r2SCAN predicts that a (110)-oriented surface of tetragonal CdPb4Te5 (I4/m, No. 87) (film thickness 14.2 Å) has a calculated smallest direct gap of 1.149 eV.
PBEsol gives a (100)-oriented surface of monoclinic Ga2O3 (film thickness 11.9 Å) a calculated smallest direct gap of 2.217 eV. In the lab, bulk Ga2O3 (β, C2/m) shows a smallest direct gap of 4.9 eV (ARPES).
HSE06@PBE gives a (110)-oriented surface of chalcopyrite GaInP2 (film thickness 8.0 Å) a calculated smallest direct gap of 2.291 eV. When bulk Ga0.5In0.5P (alloy, F-43m) is measured, the band gap is 1.9 eV (298 K, direct, random alloy (disordered Ga/In)).
HSE06@PBE gives tetragonal SnMg2SiN4 (I-4, No. 82) a calculated smallest direct gap of 3.516 eV.
LDA predicts that a sheet of α-SnO (layer number N = 1) has a calculated smallest direct gap of 3.021 eV. As measured, bulk SnO (P4/nmm) has a smallest direct gap of 2.27 eV.
HSE06@PBE gives a (111)-oriented surface of cubic ZrCs2I6 (film thickness 20.0 Å) a calculated smallest direct gap of 3.031 eV.
LDA gives a (11-20)-oriented surface of rhombohedral Al2Ga3P3As2 (R3m, No. 160) (film thickness 3.9 Å) a calculated smallest direct gap of 1.917 eV.
rev-vdW-DF2 predicts that a sheet of orthorhombic TiHfN2Cl2 (Pmm2, No. 25) (2 ML) has a calculated smallest direct gap of 0.351 eV.
PBEsol gives a (110)-oriented surface of CsCl-type AuCs (Pm-3m, No. 221) (film thickness 12.4 Å) a calculated smallest direct gap of 1.431 eV.
HSE06@PBE gives a (010) film of SnCd2O4 (roughly 10 Å in thickness, outermost Cd sites occupied by Ge) a calculated smallest direct gap of 3.104 eV.
HSE06 gives a (100)-oriented surface of theta-Al2O3 (film thickness 11.6 Å) a calculated smallest direct gap of 6.112 eV. In experiments on bulk Al2O3 (α, R-3c), the band gap is 8.7 eV (single crystal).
HSE06@PBE predicts that a (10-10)-oriented surface of wurtzite CdSe (film thickness 11.4 Å) has a calculated smallest direct gap of 1.842 eV. Experiment gives bulk CdSe (P63mc) a band gap of 1.7 eV (300 K).